Al$_{4}$CO$_{4}$ (Cmc2$_{1}$, No. 36) / evGW0@PBEsol / theoretical E$_{g}$^dir 6.139 eV
K$_{4}$HClBr$_{2}$ (P2/m, No. 10) / r2SCAN meta-GGA (remark: without LO-TO splitting) / highest-frequency Γ mode without LO–TO splitting 487 cm^-1
HfZrSnSe$_{6}$ (P3m1, No. 156) / r2SCAN meta-GGA / ΔE$_{f}$ -0.85 eV/atom
La$_{2}$Pd$_{4}$In$_{3}$Si (P$\bar{4}$m2, No. 115) / DFT (PBEsol) (remark: doubtful) / electronic density of states near the Fermi level (within about 0.2 eV) 0.603 states/eV per atom
HfTi$_{2}$N (Cmc2$_{1}$, No. 36) / AM05 / theoretical VBM–CBM gap 0.00 eV
SrVSbO$_{6}$ (P1, No. 1) / r2SCAN meta-GGA / volume per atom 13.9 Å3/atom
AuS (C2/m, No. 12) / N12-SX (remark: doubtful: it includes the strain energy of another functional's geometry) / energy per atom referenced to the P21/c structure -73.93 meV/atom
FePtCu (Imm2, No. 44), ↑↑↓ spin order / MS-PBEl / magnetic moment 0.38 μ_B/atom